Calculated properties

Q: What does r²SCAN+rVV10 give for Cs2Sn2O3 (#62) (at 300 K)?
A: The κL along a is 0.36 W/mK, the κph ∥ b is 2.0 W/mK and the κL along c is 0.99 W/mK.

Task: estimate the r²SCAN + SOC result for positive charge carriers (holes) in K2AgSb (#63) (remark: The undoped crystal's own electrons and holes change the coefficient by 10 μV/K or more up to 10¹⁸ per cm³ at 900 K, and the second set's often at heavier doping and lower temperature too. Those values hang on the gap, and on giving electrons and holes the same relaxation time. r2SCAN usually makes a gap too narrow. HSE06 gives these bands a gap of 1.67 eV).
Answer: S (300 K, doping 1e+18 cm⁻³) 608 μV/K, S (300 K, doping 1e+19 cm⁻³) 412 μV/K, S (300 K, doping 1e+20 cm⁻³) 236 μV/K and S (300 K, doping 1e+21 cm⁻³) 126 μV/K

Task: estimate the r2SCAN result for Cd2V2O7 (cadmium pyrovanadate) (#12).
Answer: formation energy per atom -2.17 eV/atom

Q: What does r2SCAN give for hexagonal MnPtGa?
A: The pressure dependence ∂νi/∂P of the highest-frequency vibration is 4.2 cm-1/GPa, the mode gamma of the highest-energy phonon is 2.42, the minimum phonon Gruneisen parameter with a low-frequency cutoff of 50 cm-1 is -0.8 and the bulk modulus B is 146 GPa.

Q: What does r2SCAN give for Bi7O5F11 (#5) (remark: signs depend on the cell's orientation)?
A: The SHG coefficient d22 is -0.92 pm/V, the SHG coefficient d23 is 0.74 pm/V, the SHG coefficient d14 is 0.41 pm/V and the SHG coefficient d16 is 0.19 pm/V.

Q: What does r2SCAN give for LiTaF6 (lithium hexafluorotantalate) (#148)?
A: The centre of the most intense infrared absorption band is 573 cm⁻¹, the maximum IR mode intensity is 817 km/mol, the total infrared absorption intensity is 2587 km/mol and the frequency of the highest polar LO mode is 674 cm⁻¹.

Q: What does r2SCAN give for the Sn 3d level in Sr2SnSe3F2 (#62) (reference: white tin, in space group 141)?
A: The VBM-referenced binding energy (BE) is 485.62 eV, the core-electron binding energy shift (ΔCEBE) is 0.72 eV, the ΔBE (initial-state contribution) is -0.35 eV and the screening contribution to ΔEB is 1.07 eV.

Q: What does r²SCAN+rVV10 give for Au2(SeO3)2(SeO4) (#36) (remark: without LO-TO splitting)?
A: The highest-frequency Γ mode without LO–TO splitting is 968 cm⁻¹.

Q: What does r²SCAN + SOC give for n-type conduction in BS2F3 (#15)?
A: The S (300 K, doping 1e+18 cm⁻³) is -690 μV/K, the S (300 K, doping 1e+19 cm⁻³) is -491 μV/K, the S (300 K, doping 1e+20 cm⁻³) is -294 μV/K and the S (300 K, doping 1e+21 cm⁻³) is -112 μV/K.

Q: What does HSE06 give for La3Ga5SnO14 (#150)?
A: The high-frequency relative permittivity is 3.60, the index of refraction is 1.90, the Δn is 0.017, the normal-incidence reflectance below the band gap is 0.096 and the electronic polarisability is 34.0 Å³ per formula unit.

Q: What does HSE06 + SOC give for positive charge carriers (holes) in MgZn2O3 (#71)?
A: The S (300 K, doping 1e+18 cm⁻³) is 672 μV/K, the S (300 K, doping 1e+19 cm⁻³) is 474 μV/K, the S (300 K, doping 1e+20 cm⁻³) is 282 μV/K and the S (300 K, doping 1e+21 cm⁻³) is 130 μV/K.

Task: estimate the r²SCAN + SOC result for n-type conduction in Na2Pt(OH)6 (sodium hexahydroxyplatinate) (#147).
Answer: S (300 K, doping 1e+18 cm⁻³) -668 μV/K, S (300 K, doping 1e+19 cm⁻³) -470 μV/K, S (300 K, doping 1e+20 cm⁻³) -274 μV/K and S (300 K, doping 1e+21 cm⁻³) -98 μV/K